Calculated properties

crystal, symmetry, system, functional, remark, result
rock-salt ZrN, Fm-3m, r2SCAN structure, DFT-PBEsol, -, average Fermi velocity 10.5 ×10⁵ m/s
O-site N in amorphous In-Zn mixed oxide ([In]:[Zn] = 1:1), -, "n-type limit (EF at the CBM), ½N₂ and ½O₂ reservoirs, O site with pre-defect bonds to In of 2.10, 2.14, 2.17 and 2.18 Å", DD-PBE0, "a learned potential made the glass; not checked against measurements, and a related check on crystals missed; a single hole may be bound too weakly; one site in one model", energy of formation for charge state 0 5.03 eV
wurtzite GaN with B on 8.33% of the cation sites, -, "(0001) film at +3% biaxial strain, one quasi-random Ga44B4N48 cell", DFT (LDA), not checked against measurements, a 3.194 Å; c-axis length 4.985 Å
WOI adsorbed on Si-terminated t-WSi₂(112), -, -, r2SCAN+rVV10//rev-vdW-DF2, the same calculation in rev-vdW-DF2 missed its lab check, "adsorbate binding energy (negative = attractive) -6.46 eV; ΔEf [W(s), HI(g), H₂O(g), H₂(g) reference] -2.39 eV"
single Na impurity atom in H-free SiOC glass with 9% C, -, "charge state +1, averaged over cells", RPA on r2SCAN's orbitals, not checked against measurements; the glass is a bond-switching model; from 1 of 3 cells, Em − Em(r2SCAN) for migration 10 Å from the lowest site 0.01 eV
surface reaction CH₃OH* + F* ⟶ CH₃O* + HF* on the Ru(0001) slab, -, -, optB88-vdW//rev-vdW-DF2, not checked against measurements, "energy change of the surface reaction, each species adsorbed on its own 0.14 eV"
pristine Mo(110), -, "MoO2Cl2 adsorbed on a full inhibitor layer of HCOOH (bound by HCOOH → CHO2* + ½ H2; 7.2 per nm²), A = 1.54 nm² per cell", r2SCAN+rVV10, "the adsorbed precursor is ionized, so this holds only at about one per cell", shortest distance from the molecule's Mo to an inhibitor's H 3.06 Å; h(Mo) of the precursor above the uppermost heavy atom of the unperturbed layer 3.0 Å; total Bader charge of the adsorbed molecule -0.42 e
α-quartz SiO₂, -, "Ge-for-Si substitution paired with an O interstitial, charge +2, spin 1, about C1 symmetry, nucleus: Ge with 4 O at 1.69 to 1.91 Å, part of the defect, 3.3 Å from the atom with the most spin", DD-PBE0 on HSE06 geometries, the isotropic part lacks core polarization, isotropic component of the germanium-73 hyperfine tensor 0.20 MHz; ⁷³Ge axial hyperfine parameter b (defined by A∥ = a + 2b) -0.07 MHz
SiO₂/Si(001) structure after nitridation, -, O atom (bonded to 2 Si at 1.62 to 1.63 Å with an angle of 123°; 2.0 Å into the amorphous SiO2 from the interface) in a stack, DFT-HSE06, one small model of the interface, ground-state intrinsic atomic orbital (IAO) charge on the oxygen atom -0.93 e
TiB₂, P6/mmm, Ru-for-B substitution, optB86b-vdW on r2SCAN geometries, not checked against measurements; may not be converged with the cell's size, dissolution energy of Ru with elemental bulk Ru and B as reference states 7.34 eV
Cu(110) + 2.8 Br/nm² (adsorbed on the bare surface), -, "reaction 1/2 Br2(g) → Br(surface), surface area of 0.72 nm² per cell", r2SCAN+rVV10, this method missed its lab check, "mean reaction energy between zero coverage and this coverage -2.38 eV; incremental reaction energy, averaged from 1.4 per nm² up to this coverage -2.41 eV"
the first intermediate in the aqueous cleavage of the Si-N bond of Si(NH2)2F-NHSiH3 (a cluster model of silicon nitride) by HF, -, "2 further explicit waters, etchant at 1 mol/L, associative path; at this point: adduct", B3LYP-D4/C-PCM, -, distance between the central Si and the leaving N 1.726 Å
adsorbate-free α-MoO₃(010), -, "ligand transfer O* + COCl2 → O-COCl* + Cl*, which hands Cl to a top Mo atom (originally bonded to 6 O), surface area of 1.29 nm² per cell", RPBE//r2SCAN+rVV10, not checked against measurements; the slab may be too thin, ΔE_ads before reaction (negative if bound) 0.31 eV; reaction energy referenced to the separated reactants 1.62 eV
an isolated pair of neutral Cu and Re atoms, -, "lowest electronic state found, spin-unrestricted", scalar-relativistic CCSD(T), "less sure, as one determinant describes the pair poorly; unlike r2SCAN's", N↑ − N↓ at 1.2 Å separation 2
amorphous InGaZnO_x (In/Ga/Zn molar ratio 1/1/2), -, "O atom (bonded to 1 In, 1 Ga and 2 Zn; 2.98 Å from the defect) at interstitial H (charge -1; as H on metal; nearest metals Ga at 1.6 Å, Zn at 2.1 Å, Zn at 3.0 Å, In at 3.2 Å and Zn at 3.3 Å)", LAK on r2SCAN geometries, such values missed their lab check; a learned potential made the glass; usually not the lowest form at this charge; includes a lasting rearrangement of the glass, nuclear quadrupole coupling constant C_Q of ¹⁷O 2.27 MHz
decomposition of SiCl₂I₂* into SiClI₂* and Cl* over the Mo/Si-terminated (110) facet of MoSi₂ in its tetragonal phase, -, -, rev-vdW-DF2, this method missed its lab check, "reaction barrier measured from the adsorbed reactant 0.29 eV; Ea,app (from the gas-phase reactant) -2.49 eV"